Simulation summary

Crystal, System, Functional, Result
gaseous PdOF, name: fluorooxopalladium, ωB97M-V//ωB97X-D3(BJ), Pd 4d AO contribution to the excess-electron MO (optimized anion) 48 %; O 2p AO contribution to the excess-electron MO (optimized anion) 18 %; Pd 5s AO contribution to the excess-electron MO (optimized anion) 15 %; excess-electron MO fraction outside the free atoms' occupied AO shells (optimized anion) 16 %; r_rms of the extra electron's orbital in the relaxed anion 1.5 Å
gaseous Pd(OH), name: hydroxopalladium, ωB97M-V//ωB97X-D3(BJ), Pd 4d AO contribution to the excess-electron MO (optimized anion) 56 %; Pd 5s AO contribution to the excess-electron MO (optimized anion) 20 %; O 2p AO contribution to the excess-electron MO (optimized anion) 13 %; excess-electron MO fraction outside the free atoms' occupied AO shells (optimized anion) 11 %; r_rms of the extra electron's orbital in the relaxed anion 1.6 Å
gaseous PdOCl, name: chlorooxopalladium, ωB97M-V//ωB97X-D3(BJ), Pd 4d AO contribution to the excess-electron MO (optimized anion) 51 %; O 2p AO contribution to the excess-electron MO (optimized anion) 20 %; Pd 5s AO contribution to the excess-electron MO (optimized anion) 12 %; excess-electron MO fraction outside the free atoms' occupied AO shells (optimized anion) 13 %; r_rms of the extra electron's orbital in the relaxed anion 1.5 Å
gaseous PdO, name: palladium monoxide, ωB97M-V//ωB97X-D3(BJ), Pd 4d AO contribution to the excess-electron MO (optimized anion) 34 %; Pd 5s AO contribution to the excess-electron MO (optimized anion) 30 %; O 2p AO contribution to the excess-electron MO (optimized anion) 18 %; excess-electron MO fraction outside the free atoms' occupied AO shells (optimized anion) 18 %; r_rms of the extra electron's orbital in the relaxed anion 1.8 Å